Computed values

| Crystal | System | Theory | Remark | Result |
|---|---|---|---|---|
| 4H-CSi | Al_Si-V_C complex, 4H polytype, charge -2, Cs symmetry, local vibrational mode: the highest of 3, mostly of atoms other than the defect's Al, in a phonon gap | HSE06 at r2SCAN's lattice | its lab check passed, but had no case like this | harmonic frequency 700 1/cm |
| Mo(N(CH3)2)4 adsorbed on Mo(321) precovered with 13.2 O per nm² | 1.67 nm² cell | rev-vdW-DF2 | the layer has a lower arrangement that the search missed | shortest Mo(adsorbate)–Mo(surface) bond length 2.63 Å; nearest-neighbour N_ads–Mo_surf distance 2.15 Å; maximum Mo–N bond distance in the adsorbate 2.21 Å; maximum C–N bond distance in the adsorbate 1.49 Å |